Computed values

We ran SevenNet-0 (machine-learned potential) on FeB-type HfSi (Pnma) and found that its energy of formation is -0.85 eV per atom. Experimentally, it has a formation enthalpy of -142 kJ/mol (298 K). We ran GGA-PBEsol on monoclinic ordered In₀.₁₂₅Ga₀.₆₂₅Al₀.₂₅As (No. 6) and found that its energy of formation is -0.31 eV per atom. When trigonal TiSi₃O₈ (No. 156) is calculated with r²SCAN, the energy of formation is -3.06 eV per atom. We ran MACE-MPA-0 (machine-learned potential) on CaC2-type BaO₂ and found that its energy of formation is -2.04 eV per atom. Experiment gives it a formation enthalpy of -628 kJ/mol. When CsRb3Pt2Cl12 (P-4m2) is calculated with r²SCAN, the energy of formation is -1.50 eV per atom. When cubic Cr₂NiSe₄ (No. 227) is calculated with GGA-PBE (remark: doubtful), the energy of formation is -0.46 eV per atom. When Sn4Si3GeO16 (Immm) is calculated with MACE-MPA-0 (machine-learned potential), the energy of formation is -2.07 eV per atom. When tetragonal SnHfSe₄ (No. 88) is calculated with PET-OMat-S (machine-learned potential), the energy of formation is -0.68 eV per atom. We ran GGA-PBEsol on hexagonal Ag₃Ca₃P₂As (No. 189) and found that its energy of formation is -0.81 eV per atom. When orthorhombic AlTi₂As (No. 44) is calculated with MACE-MPA-0 (machine-learned potential), the energy of formation is -0.50 eV per atom. We ran SevenNet-0 (machine-learned potential) on In3Al2As2P3 (Cm) and found that its energy of formation is -0.36 eV per atom. When rhombohedral Ta₄HfC₅ (No. 166) is calculated with r2SCAN+rVV10, the energy of formation is -0.85 eV per atom.